Computed values

crystal & system & theory & remark & log10 of the stability constant at 25 °C \\
\hline
solution-phase equilibrium C5H10NO2S⁻ + [Zn(H2O)6]²⁺ ⇌ [Zn(C5H10NO2S)(H2O)3]⁺ + 3 H2O (solvent: water) & ligand, in any protonation state: L-methioninate & ωB97M-V/C-PCM//B3LYP-D4 with no outer waters & the same calculation in ωB97M-V/SMD missed its lab check & 17.3 \\